Calculated properties

| compound | symmetry | system | functional | remark | result |
|---|---|---|---|---|---|
| reaction Si(CH3)2(N(C(CH3)(NCH(CH3)2))(CH(CH3)2))* → iPr-amd* + Si(CH3)2* on Cu(111) | - | iPr-amd: N,N'-diisopropylacetamidinate | optB88-vdW//rev-vdW-DF2 | not checked against measurements | ΔE_r (each adsorbed species calculated separately) 0.43 eV |
| reaction HCOOH* → HCO* + OH* on Ru(0001) precovered with 1.9 (Cp) per nm² | - | slab cell with a surface area of 1.59 nm² | optB88-vdW//rev-vdW-DF2 | the same calculation in rev-vdW-DF2 missed its lab check on clean surfaces' barriers; a reactant or product has no intact minimum | reaction barrier measured from the adsorbed reactant 0.05 eV |
| wurtzite Al0.75Sc0.25N co-doped with Zn (8.33% of cation sites) and Ti (8.33% of cation sites) | - | zero external stress, random alloy modelled by one Al28Sc12Ti4Zn4N48 SQS, no domain walls | DFT-LDA | not checked against measurements | 33 component of the piezoelectric stress tensor e 2.77 C/m²; 31 component of the piezoelectric stress tensor e -0.74 C/m²; 15 component of the piezoelectric stress tensor e -0.26 C/m²; e31,eff of a substrate-clamped thin film -2.73 C/m² |
| quartz (silica) | P3221, #154 | interstitial Ag atom, spin state with total moment 1 μB for defect charge 0 and 0 μB for defect charge -1, metastable form of the defect at charge -1 | r²SCAN | one charge is never the lowest (negative U) | mass-weighted displacement ΔQ between charge states 0 and -1 2.68 amu^½ Å; peak atomic displacement for the 0/-1 charge-state pair 0.25 Å |
| t-ZrO2 (101) slab in vacuum (P42/nmc, 5 cation layers) | - | indexing cell: 3.6 × 3.6 × 5.2 Å, surface substitution: O → 2 F, count on each face: 1 per 45 Å² cell | one-shot HSE06 on r2SCAN+rVV10 orbitals and geometries | not checked against measurements; the k-mesh can miss a band edge | ionisation energy (mean of both faces) 8.93 eV; electron affinity χ (two-surface average) 3.14 eV; computed band-gap energy (counting any surface states) 5.79 eV |
| monoclinic arsenic triselenide | - | substitutional Y on the As site, occupying 4e with 3 Se neighbours at an average 2.42 Å | r2SCAN+rVV10 with HSE06 band edges | a further charge may be stable | most positive thermodynamically stable charge state 2 e; lowest stable net charge 0.00 e |
| Sn substituting for one Al atom in the first atomic layer of Al-terminated γ-TiAl(110) | - | indexed on the four-atom unit cell | rev-vdW-DF2 | - | Sn height above the topmost atoms of the clean surface 0.17 Å; distance of Sn from the ideal lattice position 0.17 Å; Sn–Al NN distance 2.86 Å; Sn–Ti NN distance 2.91 Å; net Bader charge of Sn -0.99 e; maximum displacement of the host atoms 0.04 Å |
| N diffusion into the Si-terminated TaSi2(10-12) surface | - | nitrogen coverage 1.0 nm⁻², from the most favorable site on the surface to the most favorable one at most 2.15 Å beneath it | r2SCAN+rVV10 + harmonic transition-state theory on rescaled rev-vdW-DF2 geometries and vibrations | not checked against measurements | log₁₀[k(200 °C)/s⁻¹] -12.0; log₁₀[k(300 °C)/s⁻¹] -7.6; log₁₀[k(400 °C)/s⁻¹] -4.5 |
| MoCl5 adsorbed on Si(100)-(2×1), with one H on each dimer atom | - | coverage 0.85 per nm², intact | r2SCAN+rVV10 | the gap nearly closes, so it's sensitive to the cell and method | Bader net charge on the adsorbed molecule or its fragments -0.23 e; vacuum level shift ΔE_vac due to adsorption 0.35 eV; absolute value of the Hirshfeld magnetic moment on the adsorbate 1.03 μB |
| HfO2 + 6.25 at.% Si (cation basis), orthorhombic Pbca, antipolar | - | Hf30Si2O64 SQS supercell, one configuration, matched to the polar phase's (111) plane at +1% biaxial strain, own lowest-energy orientation | r2SCAN+rVV10 | - | mean Si charge state from Bader partitioning, positive for electron loss 3.27 e; mean Hf charge state from Bader partitioning, positive for electron loss 2.73 e; mean O charge state from Bader partitioning, positive for electron loss -1.38 e |
| rocksalt tantalum carbide | - | - | PBEsol + Boltzmann transport | the same calculation in r2SCAN missed its lab check; the phonons aren't converged; the mean free path is too short for Boltzmann transport to be reliable | electron mean free path λ at 295 K, from the ρλ product and the phonon-limited resistivity 4.52 nm; current-weighted electron mean free path at 295 K 4.68 nm |
| bare (010) surface of NiSi (space group Pnma, b < a and b < c) | - | C atom (in CH3; bonded to 3 H, and to Si of the surface) of reacted ZnMe2 (split into CH3Zn (on Ni and Si) and CH3 (on Si)), areal coverage of 0.89 per square nanometer | r2SCAN ΔSCF on r2SCAN+rVV10 geometries | not checked against measurements; the thin slab distorts; the surface is metastable, as it has a lower form; other products may be lower | core-level C 1s binding-energy shift (relative to C bonded to 3 H and Zn in gaseous ZnMe2, after adding the adsorbate-free surface's work function) -1.34 eV; initial-state part of the C 1s shift (relative to C bonded to 3 H and Zn in gaseous ZnMe2, after adding the adsorbate-free surface's work function) 1.00 eV; final-state (screening) part of the C 1s shift (relative to C bonded to 3 H and Zn in gaseous ZnMe2, after adding the adsorbate-free surface's work function) -2.34 eV |
| amorphous Al2O3 with 7.2 F per nm² | - | inhibitor layer of (dimethylamino)trimethylsilane (bound by SiMe3(NMe2) → SiMe3(NMe2)*), 1.11 nm² cell | optB88-vdW//r2SCAN+rVV10 | r2SCAN+rVV10 missed its lab check on layers' densities and losses; one more molecule would fit; one patch of a glass that a learned potential made; the slab has a lower form | saturation density of molecules, until sites are exhausted or further molecules bind over 0.5 eV more weakly than the first 0.9 molecules per nm² |
| C15 SrAl2 | - | structure optimized with r2SCAN | r2SCAN+SOC | - | areal ballistic conductance for transport normal to the (001) plane 0.583 ×10¹⁵ S/m²; areal ballistic conductance for transport normal to the (110) plane 0.559 ×10¹⁵ S/m²; areal ballistic conductance for transport normal to the (111) plane 0.543 ×10¹⁵ S/m² |
| short-circuited Ir(111)/Hf0.5Zr0.5O2(111)/Ir(111) capacitor with the film in the ferroelectric Pca2_1 phase | - | 4 cation planes thick, ordered alloy, fcc Ir strained to fit the film, abrupt single-domain model, polarization counted from cubic fluorite, at the interface that the polarization points away from | r2SCAN+rVV10 | not checked against measurements | areal density of contacts between oxygen in the film and iridium in the electrode 8.8 per nm²; min. contact length (film O to electrode Ir) 1.98 Å; average O(film)–Ir(electrode) contact distance 2.14 Å; areal density of contacts between hafnium in the film and iridium in the electrode 15.5 per nm²; min. contact length (film Hf to electrode Ir) 2.98 Å; average Hf(film)–Ir(electrode) contact distance 3.45 Å |
| gas-phase dissociative ionization e⁻ + Mo(cod)(CO)3 → Mo(CO)3 + cod⁺ + 2 e⁻ | - | cod: 1,5-cyclooctadiene | ωB97M-V//ωB97X-D3(BJ) | not checked against measurements | thermochemical onset at 0 K 10.84 eV |
| a-In–Ga–Zn–O with cation ratio In:Ga:Zn = 2:1:1 | - | mean spectrum of 8 random O atoms, defect-free, melt-quenched sample 4, broadened by 1 eV, energy scale aligned to the experimental peak of ZnO | r2SCAN with half a core hole | not checked against measurements; a learned potential made the glass | σ_peak (O K-edge absorption, 1st of 3 peaks) 0.89 Mb; peak absorption cross section at the oxygen K edge (2nd peak out of 3) 0.80 Mb; photoabsorption cross-section σ at the 3rd of 3 O K-edge peaks 0.88 Mb |
| Sb substituting for one Si atom at a depth of 2.6 Å in Si-terminated RhSi(011) (MnP structure) | - | indexed with b < a < c | BEEF-vdW on rescaled rev-vdW-DF2 geometries | the same calculation in rev-vdW-DF2 missed its lab check on pure metals | substitution energy of Sb for Si (Sb referenced to gas-phase SbH3 minus 3/2 H2, Si to solid Si) -0.04 eV; seg. energy (ref. like site at depth 4.2 Å, negative favors this site) -0.10 eV |
| bare β-Ga2O3(010) | - | C atom (in C5HF6O2; bonded to 3 F and C; C-F 1.33 to 1.35 Å, C-C 1.56 Å) of reacted hexafluoroacetylacetone (enol) (split into C5HF6O2 (on Ga and O) and H (on O)), coverage 0.73 per nm² | r2SCAN on r2SCAN+rVV10 geometries | the surface is metastable, as it has a lower form; other products may be lower | ground-state QTAIM charge of C 1.85 e; Bader charge on C in the core-hole state, including the charge of the hole 0.93 e; adsorbate's uptake of Bader electrons in response to core ionisation (overstates the charge transfer) 0.25 |
| the gas-phase dissociation BMe2(NHtBu) → BMe(NHtBu) + CH3 | - | - | ωB97M-V//ωB97X-D3(BJ) | not checked against measurements | BDE(0 K) 4.39 eV |
| the gas-phase ion-pair formation e⁻ + MoBr3 → MoBr2⁺ + Br⁻ + e⁻ | - | - | r2SCAN-D4//ωB97X-D3(BJ) | not checked against measurements | thermochemical onset at 0 K 8.41 eV |
| splitting of the Si–Si bond of the SiGe model cluster SiH(GeH3)(SiH3)-SiH3 on reaction with the F⁻ anion under aqueous conditions | - | associative pathway, 3 additional explicit waters, etchant concentration 1 mol/L | PBE0-D3(BJ)/SMD//B3LYP-D4 | this method missed its lab check | G(reactant complex) − G(separated reactants) at 25 °C 35.9 kJ/mol; first transition-state free energy referenced to the reactants at infinite separation (silicon–fluorine bond formation, 25 °C) 61.4 kJ/mol; ΔG of the first intermediate (adduct) vs. separated reactants at 25 °C 55.0 kJ/mol; G(INT2) − G(separated reactants) at 25 °C (bond broken, new group on the center) 116.0 kJ/mol; ΔG(TS3) vs. separated reactants (Si–O formation, H transfer, 25 °C) 121.4 kJ/mol; ΔG_PC relative to isolated reactants (T = 25 °C) 5.1 kJ/mol |
| polar orthorhombic (Pca21) ZrO2 with Mn on 3.12% of the cation sites and compensating vacancies on 1.56% of the O sites | - | stress-free, one quasi-random Zr31MnO63 cell | DFT-LDA | not checked against measurements | computed band-gap energy (counting any defect levels) 1.09 eV |
| gas-phase dissociation SbH2(NHMe) → SbH(NHMe) + H | - | - | r2SCAN-D4//ωB97X-D3(BJ) | not checked against measurements | BDE(0 K) 2.59 eV |
| otherwise H-covered Ge(001)-2×1, with its top layer of Si | - | band of the Si-Cl stretch of Cl bonded to Si (one mode per cell) at the reacting site before the step Cl* + H* → HCl(g) (with both atoms from the first of two neighbouring top atoms that aren't dimerised (SiH-Cl and SiH-H); each site atom also has an outer H), 2.6 nm² per periodic cell | GGA-PBEsol | not checked against measurements | IR intensity per cell from the dynamic dipole normal to the surface 22 km/mol |
| monoclinic β-Ga2O3 (C2/m) with 4.17% of the Ga atoms replaced by Ti (1.6×10²¹ cm⁻³) | - | neutral dopants periodically arranged on C_s sites with 6-fold oxygen coordination, undoped lattice constants from r2SCAN, SOC omitted | r²SCAN | not checked against measurements; dopant states pin the Fermi level, so the carrier count is an estimate | mean energy of the lowest majority-spin Ti d level in the conduction band (above the valence band edge) 3.33 eV; bottom of the lowest majority-spin Ti d level in the conduction band (above the valence band edge) 3.28 eV; top of the lowest majority-spin Ti d level in the conduction band (above the valence band edge) 3.36 eV; degree of filling of the lowest majority-spin titanium d impurity level in the conduction band 90 %; share on Ti of the lowest majority-spin Ti d level in the conduction band 87 % |
| zincblende boron phosphide | F-43m, #216 | substitutional W on the B site, 1×10²⁰ cm⁻³ of defects in the -1 charge state, neglecting phonon-carrier scattering | r2SCAN + T-matrix and Boltzmann transport | this method missed its lab check on dopants that give free carriers | phononic thermal conductivity k_ph at 200 K 148 W/m-K; phononic thermal conductivity k_ph at 400 K 91.1 W/m-K; phononic thermal conductivity k_ph at 600 K 70.3 W/m-K |
| bare molybdenum(110) | - | reaction InCp → C5H4In* + H* (by C-H scission; InCp = (cyclopentadienyl)indium), in-plane cell area 1.12 nm² | r2SCAN+rVV10 | this method missed its lab check on barriers; a higher saddle may lie on the way | transition-state energy referenced to the reactants at infinite separation -2.38 eV |
| adatom of H on the S face on free-standing monolayer MoSSe (Janus 2H) | - | - | dielectric-dependent range-separated hybrid r2SCAN | - | stable charge state at midgap Fermi level 1 e; maximum stable defect charge q_max 1 e; lower end of the range of stable charges -1 e |
| tetragonal (P42/nmc) ZrO2 with La on 6.25% of the cation sites and compensating vacancies on 1.56% of the O sites, with the dopants filling adjacent cation planes in turn, normal to the polar phase's c axis | - | stress-free, Zr30La2O63 cell | r²SCAN | the same calculation in r2SCAN+rVV10 missed its lab check | average clamped static dielectric constant 48.7; ε_min^S (static, smallest principal value) 21.4; intermediate principal static κ at fixed strain 58.2; largest principal static relative permittivity ε^S 66.5 |
| bare RuAl(110) surface | - | C atom (bonded to 3 H and C; one of 2 alike) of intact adsorbed iPrOH, areal coverage of 1.00 per square nanometer | r2SCAN ΔSCF on r2SCAN+rVV10 geometries | not checked against measurements | core-level C 1s binding-energy shift (relative to C bonded to 3 H and C in gaseous iPrOH, after adding the adsorbate-free surface's work function) -1.02 eV; initial-state part of the C 1s shift (relative to C bonded to 3 H and C in gaseous iPrOH, after adding the adsorbate-free surface's work function) 1.41 eV; final-state (screening) part of the C 1s shift (relative to C bonded to 3 H and C in gaseous iPrOH, after adding the adsorbate-free surface's work function) -2.43 eV |
| gas-phase reaction Ir(acac)(CO)2 + NH3 → Ir(NH2)(CO)2 + Hacac | - | acac: acetylacetonato | r2SCAN-D4//PBE0-D3(BJ) | not checked against measurements | enthalpy of reaction at 298 K 129.1 kJ/mol |